Relaxed structures from a DFT study of interstitial O at the coincidence interface of Si-terminated CoSi2(111) with β-Si3N4(0001)

They can include metastable forms and reference structures, such as a clean host or a free molecule. Learned potentials proposed many of the starting structures, and made any amorphous part.

A slab (Co20N32OSi64), relaxed in r2SCAN with the first 26 atoms held:
117
Lattice="7.5171 0 0 -3.7586 6.51 0 0 0 38.84" pbc="T T F"
Si 0.153 2.648 15.513
N -0.004 4.341 15.516
Si -1.548 5.051 15.513
Si 1.383 5.323 15.513
N 2.367 0.247 15.559
N 6.115 1.93 15.559
N 2.783 4.335 15.559
N 0.917 2.176 16.954
N -2.339 4.626 16.954
N 1.41 6.22 16.954
Si 2.268 1.125 17.071
Si 5.404 1.406 17.071
N 3.755 2.171 17.07
Si 3.593 3.981 17.071
Si 0.194 2.171 18.574
Si -1.982 5.254 18.574
Si 1.775 5.597 18.574
Si 3.755 2.171 18.934
Co 1.993 0.845 19.334
Co 5.784 1.308 19.334
Co 3.487 4.359 19.334
Co -0.004 4.341 19.508
Si 7.513 0.001 20.088
Si 3.926 0.006 20.184
Si 1.795 3.105 20.184
Si 5.544 3.401 20.184
O 5.349 3.367 6.035
N 0.071 4.407 6.526
N 2.136 0.003 6.743
N 6.062 2.298 6.752
N 2.8 4.385 6.764
Si -1.649 4.865 6.829
Si 0.151 2.78 6.933
Si 1.467 5.227 6.997
Si 2.311 0.985 8.078
N 3.638 2.117 8.115
Si 5.234 1.592 8.211
N 0.938 2.093 8.223
Si 3.531 3.845 8.172
N 1.389 6.371 8.236
N -2.364 4.397 8.345
N 0.02 4.344 9.631
N 2.319 0.198 9.672
N 6.111 1.945 9.691
Si 0.173 2.626 9.709
N 2.765 4.357 9.691
Si -1.588 5 9.721
Si 1.395 5.384 9.714
Si 2.37 1.127 11.123
N 0.972 2.139 11.148
N 3.737 2.165 11.136
Si 5.314 1.505 11.161
Si 3.547 3.869 11.15
N -2.389 4.552 11.183
N 1.392 6.302 11.164
N 2.358 0.222 12.614
N 6.133 1.94 12.625
Si 0.19 2.634 12.611
N -0.003 4.339 12.596
N 2.762 4.349 12.624
Si -1.579 5.021 12.621
Si 1.373 5.361 12.616
Si 2.374 1.155 14.082
Si 5.32 1.483 14.091
N 0.973 2.15 14.07
N 3.753 2.17 14.097
Si 3.566 3.871 14.089
N -2.389 4.586 14.079
N 1.4 6.283 14.073
Si 1.884 1.033 21.672
Si 5.675 1.132 21.671
Si 3.699 4.364 21.671
Si -0.006 4.347 21.768
Co 3.806 0.013 22.447
Co 7.51 0.004 22.446
Co 1.854 3.208 22.443
Co 5.599 3.304 22.446
Si -0.038 2.17 23.227
Si 3.754 2.174 23.22
Si 1.891 5.4 23.227
Si -1.872 5.457 23.228
Si 3.76 0.009 24.758
Si 7.51 0.009 24.757
Si 1.868 3.254 24.756
Si 5.625 3.271 24.758
Co -0.016 2.179 25.517
Co 3.75 2.179 25.517
Co -1.883 5.442 25.518
Co 1.876 5.426 25.516
Si 1.869 1.1 26.286
Si 5.63 1.091 26.286
Si -0.007 4.351 26.288
Si 3.755 4.353 26.286
Si -0.01 2.193 27.821
Si 3.75 2.193 27.824
Si -1.886 5.45 27.822
Si 1.873 5.447 27.82
Co 1.871 1.108 28.587
Co 5.627 1.104 28.587
Co -0.008 4.361 28.588
Co 3.754 4.36 28.587
Si -0.008 0.017 29.377
Si 3.749 0.017 29.375
Si -1.886 3.271 29.376
Si 1.872 3.274 29.375
Si 1.871 1.116 30.889
Si 5.63 1.116 30.889
Si -0.007 4.371 30.891
Si 3.751 4.371 30.889
Co -0.008 0.03 31.666
Co 3.75 0.031 31.662
Co -1.886 3.285 31.663
Co 1.872 3.285 31.663
Si -0.008 2.198 32.32
Si 3.752 2.198 32.317
Si -1.887 5.453 32.319
Si 1.871 5.454 32.32
